{"formula": "C6H14N4O4Te2", "sg": "P-1", "xc": "rVV10", "lowest optical phonon at the zone centre (negative if imaginary) [cm⁻¹]": 41.73}
{"formula": "C₆F₄Cl₂", "sg": "P2₁/c, no. 14", "xc": "r2SCAN+D3(BJ)-ATM", "volume [Å³ per atom]": 15.3}
{"formula": "MgCd2Hg2Se5", "sg": "C2/m", "xc": "r2SCAN meta-GGA", "volume [Å³ per atom]": 23.0}
{"formula": "NaMg₂AlSeS₃", "sg": "Cm, no. 8", "case": "(010)-plane biaxial strain: +2%, cell clamped out of plane", "xc": "mTASK", "calculated smallest direct gap [eV]": 6.090}
{"formula": "Ta₅WRu₆", "sg": "Immm, no. 71", "xc": "r2SCAN meta-GGA", "bulk modulus [GPa]": 275}
{"formula": "Fe3GeO4", "sg": "I-42m", "case": "at 3 GPa", "xc": "HSE06 hybrid DFT", "remark": "not the ground state", "magnetic moment [μB per atom]": 1.50}
{"formula": "Pd₃Ni₃Cd₂", "sg": "Pmmm, no. 47", "xc": "DFT (PBEsol)", "magnetic moment [μB per atom]": 0.23}
{"formula": "BaMgPb", "sg": "P4/nmm, no. 129", "xc": "SCAN", "calculated band gap [eV]": 0.00}